Simulation summary

| Formula | Symmetry | Case | Theory | DOS near E_F (about ±0.4 eV) [states/eV per atom] |
|---|---|---|---|---|
| tetragonal yttrium titanium germanide (YTiGe) | P4/nmm | neutral Y-on-Ti antisite defect, simulation box of 24 atoms | PBEsol | 1.062 |